Ba3YbTa2O9 [P-3m1] by r²SCAN => interband ε2 (3 eV) 0.05, interband ε2 (5 eV) 2.1
cubic Cu3SbSe4 [P-43m] by r²SCAN => states at the Fermi level 0.26 per eV per atom